Computed values

When LaLuCO in R3m (+3% uniaxial strain along [0001]) is calculated with SevenNet-0 (machine-learned potential), the energy relative to the unstrained cell is 4.854 meV/atom and the uniaxial stress, positive in tension is 3.096 GPa.